harmonic transition-state theory on optB88-vdW//rev-vdW-DF2 run on reaction Al(N(CH3)2)(Me-amd)* → Al(N(CH3)2)* + Me-amd* on Al-terminated RuAl(100), Me-amd: N,N'-dimethylacetamidinate (remark: the same calculation in rev-vdW-DF2 missed its lab check on barriers) finished: log10 of the forward rate constant in s⁻¹ (200 °C) = 9.8, log10 of the forward rate constant in s⁻¹ (300 °C) = 10.5, log10 of the forward rate constant in s⁻¹ (400 °C) = 11.0, log10 of the backward rate constant in s⁻¹ (300 °C, per site at unit coverages) = 7.6
r2SCAN+rVV10 run on amorphous Si₄₄N₆₂H₂₆ (a model of SiN:H at 20 at.% H concentration), reaction Si-H + NH3 → Si-NH2 + H2 of one molecule with one Si-H bond, at one 1.48 Å bond picked as typical, with the attacked Si bonded to H at 1.48, N at 1.73, N at 1.74 and N at 1.81 Å, and the leaving H to 1 Si, before the molecule comes (remark: the glass is a bond-switching model) finished: Bader charge of the attacked Si = 2.97 e, Bader charge of the leaving H = -0.68 e
HSE06 on r2SCAN+rVV10 geometries run on freestanding ZrO₂ membrane with (101) faces and 2 cation layers, derived from the tetragonal P42/nmc polymorph, (a, b, c) = (3.6, 3.6, 5.2) Å for indexing, 2:1 F-for-O exchange on both faces, 4 O replaced per face per 45 Å² cell (remark: not checked against measurements; the film left that phase as it relaxed, and what it became depends on the search; the phase may yet survive in DFT) finished: excess energy per surface area (mean of both faces, relative to the crystal and free HF and H2O at 0 K) = -1.229 J/m², energy relative to the bulk monoclinic (P21/c) phase and free HF and H2O at 0 K = -776.4 meV per cation, energy change from the bare film (per O replaced by 2 F, taking up HF and giving off H2O, negative if favorable) = -1.656 eV, magnitude of the difference between its faces' vacuum levels = 0.00 eV
r2SCAN+rVV10 run on SiO₂ glass, reaction Si-O + H2O → Si-OH + H-O of one molecule with one Si-O bond, in the pre-reactive complex for attack at Si in 4-fold O coordination, at a typical 1.63 Å bond to a leaving O that links 2 Si at an angle of 142° (remark: a learned potential made the glass) finished: Bader charge of the attacked Si = 3.28 e, Bader charge of the leaving O = -1.63 e, Bader charge of the molecule's O = -1.23 e, Bader charge of the transferred H = 0.62 e
optB88-vdW//rev-vdW-DF2 run on elementary step BHCl* + * → BCl* + H* on W(110) (remark: not checked against measurements) finished: reaction energy (each species adsorbed separately) = -0.22 eV
RPBE run on Σ13 (31-40) twin boundary in WC-type MoP (remark: not checked against measurements) finished: grain boundary energy = 1.099 J/m²
transition-state theory on rev-vdW-DF2//r2SCAN+rVV10 run on TiN(111), with a full layer of O in the places of the next N, and H on one O in three, reaction O-H* + HfI4 → O-HfI3* + HI, 0.93 nm² cell, gas at 10 Pa (remark: this method missed its lab check on sticking probabilities) finished: Arrhenius activation energy of the reaction from the adsorbed state (250 °C) = 0.52 eV, log10 of the rate constant of the reaction from the adsorbed state in s⁻¹ (250 °C) = 7.3, log10 of the reverse rate constant in s⁻¹ (250 °C) = 7.9, log10 of the reaction probability per collision (250 °C) = -0.3
GGA-PBEsol run on rock-salt Al₀.₇₅Sc₀.₂₅N doped with 2.08 at.% Lu (cation basis), zero stress, one Al₃₅Sc₁₂LuN₄₈ special quasirandom structure (SQS) (remark: not checked against measurements) finished: lattice constant a = 4.189 Å
HSE06 (partly with r2SCAN force constants) + T-matrix and Boltzmann transport run on aluminium antimonide, hydrogen substituting for antimony (H_Sb), relaxed off-site H, interstitial–vacancy-like configuration, defect charge -2, excluding scattering by free electrons and holes (remark: the same calculation in r2SCAN missed its lab check on dopants that give free carriers; the defect's scattering is probably a little low; from a small supercell, whose images affect the defect strongly; rough, as an atom is too loosely held to be harmonic) finished: threshold defect concentration (lowering the lattice thermal conductivity at 300 K by 10%) = 4.7e+17 cm⁻³, threshold defect concentration (lowering the lattice thermal conductivity at 300 K by 50%) = 7.2e+18 cm⁻³
DD-r2SCAN run on α-Al2O3 in R-3c, Fe on Al's site, net spin 4 μB at charge -1 and 3 μB at charge -2 (remark: such values missed their lab check) finished: emission width at 0 K (hole capture at charge -2) = 0.70 eV
r²SCAN run on IGZO in R3m, rhombohedral, beryllium substituting for gallium (Be_Ga), ordered approximant, net defect charge -1 e finished: distance from Be to O (the nearest O) = 1.62 Å, stretching force constant between Be and O (the nearest O) = 6.4 eV/Å², distance from Be to O (the 2nd to 4th nearest O) = 1.74 Å, stretching force constant between Be and O (the 2nd to 4th nearest O) = 0.8 eV/Å², distance from Be to O (the 5th nearest O) = 3.17 Å, stretching force constant between Be and O (the 5th nearest O) = -0.8 eV/Å²
HSE06 on r2SCAN geometries run on In₂O₃ in the amorphous phase, O atom (bonded to 4 In; 3.88 Å from the defect) at interstitial H (charge +1; as a hydroxyl; nearest metals In at 2.5 Å, In at 2.6 Å, In at 2.7 Å, In at 2.7 Å and In at 2.7 Å) (remark: such values missed their lab check; a learned potential made the glass) finished: quadrupole coupling C_Q of ¹⁷O = 1.90 MHz
HSE06 on r2SCAN geometries run on amorphous mixed oxide of indium, gallium and zinc in the atomic proportions 3:1:1, In atom (neighbours O at 2.13, 2.14, 2.15, 2.18, 2.31 and 2.31 Å; nearest metal In at 3.19 Å; 4.79 Å from the defect) at an O vacancy (charge +1; the missing O was bonded to 4 In; nearest metals In at 1.9 Å, In at 2.1 Å, In at 2.3 Å, In at 2.8 Å and Zn at 3.8 Å) (remark: not checked against measurements; a learned potential made the glass; the structure isn't a minimum in HSE06; this method's Ga and In couplings were 30 to 70% too small in two measured radicals; the isotropic part lacks core polarization; this form is never the stable one in HSE06) finished: isotropic ¹¹⁵In hyperfine coupling = 55.0 MHz, principal ¹¹⁵In hyperfine value (smallest in size) = 52.1 MHz, principal ¹¹⁵In hyperfine value (middle in size) = 52.5 MHz, principal ¹¹⁵In hyperfine value (largest in size) = 60.3 MHz
r²SCAN run on Lu2Au in Pnma, r2SCAN structure, axes b < a < c finished: ballistic conductance per area (across the (111) plane) = 0.241 ×10¹⁵ S/m²
transition-state theory on rev-vdW-DF2//r2SCAN+rVV10 run on bare Mo(110), reaction [C8H17S]* + MoCl5 → Cl* + [C8H17S]MoCl4* at a full inhibitor layer of 1-octanethiol (bound by OctSH → C8H17S* + ½ H2; 5.9 per nm²), less one molecule per cell,, 1.54 nm² cell, gas at 10 Pa (remark: not checked against measurements; each molecule is taken to wait as the bound ion; from a constrained structure, not a true saddle; the adsorbed precursor is ionized, so this holds only at about one per cell; the rate leaves out the wait in a deeper state, so may be far too fast; the reference layer relaxed to a lower form; the top may be a constrained point on the way into the layer; with estimated vibrations) finished: log10 of the net rate per site in s⁻¹, ignoring competing reactions (250 °C) = -2.0, log10 of the net rate per site in s⁻¹, ignoring competing reactions (400 °C) = -1.8, log10 of the net rate per site in s⁻¹, ignoring competing reactions (550 °C) = -1.6
r2SCAN-D4/SMD//B3LYP-D4 run on cleavage of the Si–N bond of the silicon nitride cluster model Si(NHSiH₃)₂(OH)-NHSiH₃ by NH₃ in aqueous solution, associative attack at 1 molar etchant, with 3 more water molecules included explicitly (remark: this method missed its lab check) finished: Gibbs energy of the reactant complex relative to the separated reactants (25 °C) = 12.5 kJ/mol, Gibbs energy of the first transition state relative to the separated reactants (Si-N forms, 25 °C) = 87.5 kJ/mol, Gibbs energy of the intermediate relative to the separated reactants (adduct, 25 °C) = 76.5 kJ/mol, Gibbs energy of the product complex relative to the separated reactants (25 °C) = 22.7 kJ/mol
PBEsol on r2SCAN geometries run on nickel monoaluminide in Pm3̄m, cubic, vacancy-mediated germanium diffusion, occupying the Ni lattice site, associated with a missing Ni atom (remark: the same calculation in r2SCAN missed its lab check; an upper bound) finished: activation energy of diffusion at a fixed vacancy concentration = 2.50 eV
r²SCAN run on (112̄2)/(112̄2) symmetric tilt interface with common [11̄00] axis between two grains of hcp Hf (remark: not checked against measurements; the boundary is a wide layer) finished: work of separation = 3.90 J/m²
r2SCAN+rVV10 run on initially bare wurtzite ZnO(10-10), after adsorbing 17.9 H per nm², 1.34 nm² cell (remark: a rebuilt layer, which a real surface needn't reach) finished: mean Bader charge before the modification (lifted surface Zn bonded to 2 H of the added atoms) = 1.24 e, mean Bader charge after the modification (lifted surface Zn bonded to 2 H of the added atoms) = 1.07 e, mean length of the intact back bonds to O before the modification (lifted surface Zn bonded to 2 H of the added atoms) = 1.912 Å, mean length of the intact back bonds to O after the modification (lifted surface Zn bonded to 2 H of the added atoms) = 1.953 Å
B2GP-PLYP-D3(BJ)//ωB97X-D3(BJ) run on gas-phase dissociative ionization e⁻ + Si(NMe2)(OMe)3 → Si(NMe2)(OMe)2⁺ + OCH3 + 2 e⁻ (remark: not checked against measurements) finished: thermochemical threshold energy at 0 K = 10.77 eV
LDA run on perovskite SrTiO3 with 4 Y for Sr and 4 Al for Ti in 8 formula units, one quasi-random cell, stress-free, space group P1, pseudocubic axes a ≤ b ≤ c (remark: not checked against measurements; the cell is polar, so this may be a frozen ferroelectric's response; omits the quantum motion that keeps real SrTiO3 non-polar; includes local shifts around the defects) finished: ionic polarization from formal charges = 1.9 μC/cm²
ωB97X-D3(BJ) run on gaseous Mo(CO)3(NH3)⁻, doublet, anion of: amminetricarbonylmolybdenum finished: zero-point energy = 1.713 eV
ωB97M-V//ωB97X-D3(BJ) run on dissociative ionization of gas-phase OsBr₄ by electron impact to give OsBr₃⁺ + Br + 2e⁻ (remark: not checked against measurements; a ground state's spin is unsure) finished: thermochemical threshold energy at 0 K = 10.97 eV
LAK on r2SCAN geometries run on a-In-Zn-O (cation ratio In:Zn = 1:1), In atom (bonded to 5 O and 1 H; to 6 O without the defect; 2.24 Å from the defect) at an O vacancy holding two H (charge +2; as one H on metal and a hydroxyl; the missing O was bonded to 3 In and 1 Zn; nearest metals Zn at 1.9 Å, In at 2.2 Å, In at 2.2 Å, In at 2.7 Å and Zn at 3.3 Å) (remark: such values missed their lab check, which had only other elements; a learned potential made the glass; the structure isn't a minimum in HSE06) finished: quadrupole coupling C_Q of ¹¹⁵In = -164 MHz
r²SCAN run on β-trisilicon tetranitride in P6₃/m, hexagonal, pair made of phosphorus substituting for silicon and a hydrogen interstitial (P_Si–Hᵢ), charge 0, Cs symmetry, local vibrational mode: the 2nd highest of 3 (remark: may lie within the host's longitudinal optical band) finished: isotope shift of the harmonic wavenumber (¹⁵N in place of ¹⁴N at an N 1.00 Å from the defect's H) = -16.4 cm-1
r²SCAN run on amorphous In-Ga oxide (In:Ga = 3:1), O atom (bonded to 2 In and 1 Ga; 2.77 Å from the defect) at an O vacancy holding two H (charge 0; as two H on metals; the missing O was bonded to 1 In and 2 Ga; nearest metals Ga at 1.8 Å, In at 2.2 Å, Ga at 2.5 Å, Ga at 2.9 Å and Ga at 3.5 Å) (remark: not checked against measurements; a learned potential made the glass; with the core hole its sign may differ) finished: initial-state O 1s binding-energy shift (relative to its element's mean in the defect-free film) = -0.48 eV, initial-state O 1s binding-energy shift (relative to the same atom without the defect) = 0.12 eV
B2GP-PLYP-D3(BJ)//ωB97X-D3(BJ) run on gas-phase dissociative ionization e⁻ + Zn(dmae) → Zn + dmae⁺ (rearranged) + 2 e⁻, dmae: 2-dimethylaminoethoxo (remark: not checked against measurements) finished: thermochemical threshold energy at 0 K = 6.54 eV
DD-RSH-CAM run on zinc-blende GeSi in F-43m, Ba on Si's site (remark: not converged with the cell's size; a charge may not be stable; unreliable, as a larger cell changes the relaxation energy greatly) finished: mean phonon energy (hole capture at charge -1) = 21 meV
scalar-relativistic r2SCAN run on isolated H⁰–Hf⁰ atom pair, most stable electronic state found finished: highest occupied orbital energy (0.3 Å apart) = -4.20 eV, highest occupied orbital energy (0.35 Å apart) = -4.22 eV, highest occupied orbital energy (0.4 Å apart) = -4.24 eV, highest occupied orbital energy (0.45 Å apart) = -4.26 eV, highest occupied orbital energy (0.5 Å apart) = -4.28 eV, highest occupied orbital energy (0.6 Å apart) = -4.04 eV
HSE run on 4H-carborundum, pair made of magnesium substituting for silicon and a hydrogen interstitial (Mg_Si–Hᵢ), 4H polytype, charge +1, spin 1, on the quasi-cubic site of Si, about Cs symmetry, nucleus: Si with 4 C at 1.86 to 1.88 Å, 1.86 Å from the atom with the most spin, mean of 2 alike (remark: the isotropic part lacks core polarization) finished: isotropic ²⁹Si hyperfine coupling a = 12.3 MHz, axial ²⁹Si hyperfine coupling b (A∥ = a + 2b) = -0.57 MHz
DD-RSH-CAM run on 2H-WSe2 in P63/mmc, Ge on W's site (remark: a lower state may be missing) finished: transition level above valence band (+1/0) = 0.18 eV, transition level below conduction band (+1/0) = 1.33 eV, transition level above valence band (0/-1) = 0.44 eV, transition level below conduction band (0/-1) = 1.07 eV
harmonic transition-state theory on r2SCAN+rVV10//rev-vdW-DF2 run on HCOOH* decomposition to CHOH* + O* over Ru(0001) in the presence of coadsorbed ethylcyclopentadienyl (EtCp) at 1.3 nm⁻², A = 1.59 nm² (remark: the same calculation in rev-vdW-DF2 missed its lab check on clean surfaces' barriers; an adsorbed state may be short-lived) finished: log10 of the backward rate constant in s⁻¹ (300 °C, per site at unit coverages) = 1.6